Calculated properties

At the PET-OMat-S (machine-learned potential) level, Al₂AgTa in I4/mmm, No. 139 shows a bulk modulus of 122 GPa.